Calculated properties

Q: What does r2SCAN+rVV10 give for NaMg<sub>2</sub>InTe<sub>4</sub> (I-42m, No. 121)?
A: The compression modulus is 32 GPa.

Q: What does r2SCAN meta-GGA give for K6LiAl3Ge2O12 (P1)?
A: The stabilisation energy of the self-trapped hole relative to the delocalised hole is 1.17 eV and the energy of the self-trapped hole level above the valence band maximum is 2.42 eV.